Simulation summary

Compound; System; Theory; Remark; Adsorption energy, negative when adsorption is favourable [eV]
SiH2(NMe2)2 adsorbed on α-cristobalite SiO2(101) with 4.9 single silanols per nm²; molecular adsorption, coverage 0.61 nm⁻²; r²SCAN+rVV10; this method missed its lab check; -0.93